Compound	Space group	System	Method	Remark	Result
monoclinic HfO2	P21/c	F on O's site next to interstitial H, charge -2, at a 4-fold site of O, C1 symmetry, local vibrational mode: the highest of 3	RPBE at r²SCAN's lattice	-	mode frequency (harmonic) 1723 cm^-1
Be-doped rock-salt MgO (2 Be replacing Mg in 16 formula units)	-	one quasi-random cell, (001) film at +2% biaxial strain, space group P1, pseudocubic axes a ≤ b, single domain at 0 K and fixed strain	DFT (PBEsol)	the same calculation in r2SCAN+rVV10 missed its lab check; r2SCAN+rVV10 misses the rise in permittivity seen in real (Be,Mg)O films	average static dielectric constant 11.2; static ε$_r$ perpendicular to the film surface 8.85; static dielectric constant along a 12.0; static dielectric constant along b 12.7; static dielectric tensor component ε$_{cc}$ 8.85
HfZrO4	Pc	interstitial N, an ordered alloy, in its lowest form at each charge	DFT (r2SCAN)	not checked against measurements	charge-state -1 relaxation volume, Fermi level pinned to the valence band edge 5.1 Å3; Ω$_{rel}$ for q = -1 with E$_F$ at the conduction-band minimum 3.0 Å3; gradient of formation energy against tensile biaxial strain, (001) plane, charge -1, p-type limit (E$_F$ at VBM) -40 meV/%; formation energy strain slope, uniaxial tension ∥ [100], q = -1, E$_F$ − E$_{VBM}$ = 0 -1 meV/%
clean, 2×1-reconstructed (001) face of silicon	-	band of the Si-H stretch of SiH bonded to C and two Cl (one mode per cell) at the reacting site after the step SiH2Cl2(g) → SiHCl2* + H* (at the two atoms of one dimer (bare Si and bare C)), 2.4 nm² surface cell	DFT (PBEsol)	not checked against measurements; the product may have lower forms; rough, from few k-points	IR band intensity per simulation cell (sum over both field directions parallel to the surface) 170 km/mol
reaction of Ti(CH$_3$)Cl$_3$ with SiH$_4$ to form Ti(SiH$_3$)(CH$_3$)Cl$_2$ and HCl in the gas phase	-	-	ωB97X-D3(BJ)	-	entropy of activation at 298 K with respect to the free reactants (singlet channel, 1 bar standard state) -137.0 J/(mol K); ΔZPVE from the separated reactants to the singlet TS 0.5 kJ/mol
the gas-phase dissociative electron attachment e⁻ + GeF3Cl → GeF3 + Cl⁻	-	-	PBE0-D3(BJ)//ωB97X-D3(BJ)	not checked against measurements	0 K thermochemical limit for the reaction 0.41 eV
HfO$_2$ with the monoclinic P21/c structure, Fe acceptors on 6.25% of the cation sublattice, O-site vacancies (1.56%) providing charge compensation	-	zero stress, one Hf$_{30}$Fe$_2$O$_{63}$ special quasirandom structure (SQS)	HSE06 on r²SCAN+rVV10 geometries	not checked against measurements	calculated band gap E$_g$ (counting any defect levels) 3.75 eV
bare (110) face of molybdenum	-	reaction MoO2Cl2 → MoO2Cl* + Cl* at a full inhibitor layer of ethanethiol (bound by EtSH → C2H5S* + ½ H2; 5.9 per nm²), less one molecule per cell,, surface cell area 1.54 nm²	r²SCAN+rVV10	not checked against measurements; from a constrained structure, not a true saddle; the top may be a constrained point on the way into the layer	ΔE‡ relative to the separated reactants -1.24 eV
the gas-phase reaction TiI(NMe2)3 → Ti(NMe2)3 + I	-	-	r²SCAN-D4//PBE0-D3(BJ)	-	bond dissociation enthalpy (BDE) at 298 K 352.1 kJ/mol
rutile TiO2 with 1 Ge for Ti in 8 formula units	-	(101) film clamped to the lattice of MoO2, space group P1, the ideal rutile cell's axes	DFT (PBEsol)	not checked against measurements; undoped rutile TiO2 comes out much too soft; includes local shifts around the defects	average a-axis polar displacement of titanium atoms 0.018 Å; average Ti polar off-centering along b 0.028 Å; mean polar displacement Δ_Ti along c 0.002 Å
Si(001) with an overlayer of SiO$_2$ (model 2)	-	O atom (bonded to 2 Si at 1.65 to 1.75 Å with an angle of 142°; 2.5 Å from the defect's centre; 2.1 Å into the Si from the interface) at a regular Si-Si bond with added H (charge -1; 1.6 Å into the Si from the interface) in a stack	hybrid DFT (HSE06)	one small model of the interface	O IAO charge (ground state) -0.91 e
tetragonal Ba$_2$Bi	I4/mmm	structure optimized with r2SCAN	r²SCAN + Boltzmann transport with a constant mean free path	this method missed its lab check; without dispersion, so weakly bound layers or chains may lie too far apart; the mean Hall coefficient's sign depends on the scattering that is assumed; the bands' parts of the mean Hall coefficient nearly cancel, so unequal scattering could change even its sign; so anisotropic that a polycrystal's value can lie far from the mean	ordinary Hall coefficient for B ∥ a and ω$_{cτ}$ ≪ 1 at 295 K (R$_H$ < 0 for electrons) -13.8 ×10⁻¹⁰ m³/C; 295 K low-field ordinary Hall coefficient (B along c, electrons negative, holes positive) -2.07 ×10⁻¹⁰ m³/C; 295 K ordinary Hall coeff. (low field, avg. over directions, − for electrons, + for holes) -9.92 ×10⁻¹⁰ m³/C